According to ωB97M-V//r2SCAN+rVV10, SiCl4 on hydroxylated β-Ga2O3(010) carrying 5.8 on-top and 5.8 bridging OH groups per square nanometre (adsorbed as the whole molecule, 0.73 per square nanometre) (remark: not checked against measurements; at best metastable, as a reacted form is lower in r2SCAN+rVV10; a bond of the surface opens) has an adsorption energy (negative if bound) of -1.22 eV. According to HSE06-D3//r2SCAN+rVV10, acetylacetone (enol) adsorbed on bare rutile SnO2(110) (adsorbed as the whole molecule, 0.78 per square nanometre) (remark: depends on the slab's thickness; at best metastable, as a reacted form is lower in r2SCAN+rVV10) has an adsorption energy (negative if bound) of -2.09 eV. At the rev-vdW-DF2//r2SCAN+rVV10 level, SiCl4 on hydroxylated α-quartz SiO2(0001) with 9.7 geminal (Q2) silanols per nm² (adsorbed as the whole molecule, 0.70 per square nanometre) (remark: the same calculation in r2SCAN+rVV10 missed its lab check) shows an adsorption energy (negative if bound) of -0.30 eV. According to rev-vdW-DF2//r2SCAN+rVV10, HNMe2 adsorbed on hydroxylated wurtzite ZnO(10-10), with 3.0 terminal OH, 3.0 bridging OH and 3.0 H2O per nm² (adsorbed as the whole molecule, 0.75 per square nanometre) (remark: not checked against measurements) has an adsorption energy (negative if bound) of -0.70 eV. According to RPBE//rev-vdW-DF2, AlF3 on Al-terminated Al3Ti(110) (remark: the same calculation in rev-vdW-DF2 missed its lab check) has an adsorption energy (negative if bound) of -1.58 eV and a formation energy (against Al(s), HF(g) and H2(g)) of -5.09 eV. At the RPA+rSE@PBEsol//r2SCAN+rVV10 level, Hf(NMe2)4 adsorbed on bare monoclinic HfO2(001) (coverage 0.95 per nm², intact) (remark: not checked against measurements; partly dissociated, with a bond stretched by over 18%; the clean slab may have lower forms) shows an adsorption energy (negative if bound) of -5.36 eV. At the r2SCAN+rVV10//rev-vdW-DF2 level, CO on O-precovered Rh(111) (4.0 O/nm²) (supercell area of 1.01 nm²) (remark: the same calculation in rev-vdW-DF2 missed its lab check on clean surfaces; the search may have missed a lower arrangement of the layer; the slab's lower magnetic state isn't used) shows an adsorption energy (negative if bound) of -2.13 eV and a change in adsorption energy from the clean surface (positive if weaker) of 0.17 eV. At the ωB97M-V//r2SCAN+rVV10 level, ZnEt2 adsorbed on bare bixbyite Y2O3(111) (adsorbed as the whole molecule, 0.52 per square nanometre) (remark: not checked against measurements) shows an adsorption energy (negative if bound) of -1.93 eV. At the RPBE//rev-vdW-DF2 level, Ru(C6H6)(chd) adsorbed on Ru(0001) precovered with 3.8 CO per nm² (1.59 nm² cell, chd: 1,3-cyclohexadiene) (remark: the same calculation in rev-vdW-DF2 missed its lab check on clean surfaces) shows an adsorption energy (negative if bound) of 0.19 eV and a change in adsorption energy from the clean surface (positive if weaker) of -0.01 eV. At the rev-vdW-DF2 level, Zr(NEtMe)4 adsorbed on bare NiSi(010), in the setting Pnma, whose b is the shortest axis (adsorbed as the whole molecule, 0.44 per square nanometre) (remark: not checked against measurements; partly dissociated, with a bond stretched by over 18%; the thin slab distorts; the surface is metastable, as it has a lower form) shows an adsorption energy (negative if bound) of -3.06 eV. According to r2SCAN+rVV10//rev-vdW-DF2, Si3H8 adsorbed on Si-terminated C54-TiSi2(111) precovered with 10.3 Cl per nm² (1.36 nm² cell) (remark: the same calculation in rev-vdW-DF2 missed its lab check on clean surfaces; the surface itself rearranges; the layer rearranges into a lower form than its reference; an adsorbed state may be short-lived; it may split as it lands; the layer has a lower arrangement that the search missed; may include a further rebuilding of the surface) has an adsorption energy (negative if bound) of -0.34 eV. According to CCSD(T)-corrected RPA+rSE//r2SCAN+rVV10, H2S on free-standing single-layer h-BN (adsorbed as the whole molecule, 0.74 per square nanometre) (remark: not checked against measurements) has an adsorption energy (negative if bound) of -0.16 eV. At the r2SCAN+rVV10 level, HNEt2 adsorbed on bare anatase TiO2(101) (adsorbed as the whole molecule, 0.86 per square nanometre) shows an adsorption energy (negative if bound) of -1.51 eV. At the rev-vdW-DF2//r2SCAN+rVV10 level, adsorbed HfCl4 on the Si0.5Ge0.5(100)-2×1 surface with singly Cl-terminated dimers (one Cl per dimer atom) (adsorbed as the whole molecule, 0.82 per square nanometre) (remark: not checked against measurements; one random arrangement of the alloy) shows an adsorption energy (negative if bound) of -0.30 eV. At the RPBE-D3//r2SCAN+rVV10 level, atomic H adsorbed on bare tetragonal SrTiO3(001), TiO2-ended (coverage 0.83 per nm²) (remark: not checked against measurements; a self-trapped state could be lower; the gap nearly closes, so it's sensitive to the cell and method; the real surface's reconstruction is left out) shows an adsorption energy (negative if bound) of -2.75 eV and an adsorption energy (against half a free H2 molecule) of -0.46 eV. At the rev-vdW-DF2 level, HF/RhSi(011) (MnP-type, Si-terminated, axes b < a < c) (remark: this method missed its lab check) shows an adsorption energy (negative if bound) of -0.31 eV.